## reaction CH3CH(CH3)OH* → CH3C(CH3)OH* + H* on Ru(0001) precovered with 1.3 hfac per nm², 1.59 nm² cell, hfac: hexafluoroacetylacetonate
RPBE//rev-vdW-DF2 results
remark: any barrier to entering the layer is left out
energy of the transition state relative to the gas-phase reactant: 1.00 eV

## decomposition of surface-bound HCOOH to surface-bound CHOH and O on Mo(321) with 7.2 coadsorbed Cl atoms per nm², A = 1.11 nm²
r2SCAN+rVV10//rev-vdW-DF2 results
remark: the same calculation in rev-vdW-DF2 missed its lab check on clean surfaces' barriers; the layer rearranges into a higher form than its reference, and a lower one may exist; any barrier to entering the layer is left out
energy of the transition state relative to the gas-phase reactant: -0.99 eV